Calculated properties

| crystal | space group | system | theory | remark | result |
|---|---|---|---|---|---|
| Si | Fd-3m | ordered substitutional alloy with In occupying 1/16 of the Si sites, F-43m Si₁₅In cell, zero net charge, (111)[11-2] shear deformation with all other strains free to relax | r2SCAN meta-GGA | - | strain normal to the shear plane at 1.4% shear strain 0.0 %; strain normal to the shear plane at 3.5% shear strain -0.1 %; strain normal to the shear plane at 7% shear strain -0.2 %; strain normal to the shear plane at 10.5% shear strain -0.2 %; strain normal to the shear plane at 14% shear strain -0.2 %; strain normal to the shear plane at 17.5% shear strain -0.3 % |
| SiO2 | P3121 | α-quartz structure, in shear on (10-11) along [-12-10], other stresses relaxed | r2SCAN meta-GGA | the indices depend on the axes' setting, which may be turned 180° about c from the usual one | strain normal to the shear plane at 1.4% shear strain 0.0 %; strain normal to the shear plane at 3.5% shear strain -0.1 %; strain normal to the shear plane at 7% shear strain -0.4 %; strain normal to the shear plane at 10.5% shear strain -0.7 %; strain normal to the shear plane at 14% shear strain -1.1 %; strain normal to the shear plane at 17.5% shear strain -1.5 % |
| W | Im-3m | in shear on (110) along [1-11], other stresses relaxed | r2SCAN meta-GGA | - | strain normal to the shear plane at 21% shear strain 3.6 % |
| AlN | P6₃mc | ordered substitutional alloy with Ga occupying 1/8 of the Al sites, wurtzite phase, neutral Al₇GaN₈ cell with P3m1 symmetry, sheared on the (10-10) plane in the [-12-10] direction, all other stresses relaxed to zero | r2SCAN meta-GGA | - | strain normal to the shear plane at 21% shear strain 2.8 %; strain normal to the shear plane at 24.5% shear strain 3.4 %; strain normal to the shear plane at 26.2% shear strain 3.6 %; strain normal to the shear plane at 28% shear strain 3.9 % |
| MoSi₂ | I4/mmm | C11b crystal, shear plane (001), shear direction [100], cell otherwise free to relax | r2SCAN meta-GGA | - | strain normal to the shear plane at 1.4% shear strain 0.0 %; strain normal to the shear plane at 3.5% shear strain 0.0 %; strain normal to the shear plane at 7% shear strain 0.1 %; strain normal to the shear plane at 10.5% shear strain 0.4 %; strain normal to the shear plane at 14% shear strain 0.8 %; strain normal to the shear plane at 17.5% shear strain 1.3 % |
| HfO2 | P21/c | baddeleyite structure, axes a < b < c, β = 100°, in shear on (110) along [001], other stresses relaxed | r2SCAN meta-GGA | past the peak, where the crystal may have given way | strain normal to the shear plane at 14% shear strain 0.0 % |